First-principles data

We ran r2SCAN on BaCaSi4 [P-3m1] and found that its magnetic moment is 0.00 μB per atom.
We ran r2SCAN on ZnCdGe2O6 [Pbca] and found that its formation energy is -1.69 eV per atom.
When MgLiSb [P63mc] is calculated with r2SCAN, the highest vibration at Γ, without the longitudinal shift is 292 cm⁻¹, the frequency of the strongest infrared line is 225 cm⁻¹, the share of the strongest infrared line in the strength of all is 43 %, the strength of the strongest infrared line is 484 km/mol per formula unit and the strength per volume of all the infrared lines is 15.37 km/mol per Å³.
We ran r2SCAN+rVV10 on LiAlO2 [P41212] and found that its magnetic moment is 0.00 μB per atom.
When Be3Li2K2F10 [P21212] is calculated with r2SCAN+rVV10 (remark: without LO-TO splitting), the highest zone-center phonon is 964 cm⁻¹.
When Ca3Ga4As [R-3m] is calculated with r2SCAN, the formation energy is -0.75 eV per atom.
When La3PdPt2Sn3 [P-62m] is calculated with anisotropic Eliashberg theory in PBEsol, the superconducting temperature by anisotropic Eliashberg theory is 0.0 K.
When RbF3 [I4/mcm] is calculated with HSE06, the calculated band gap is 4.44 eV.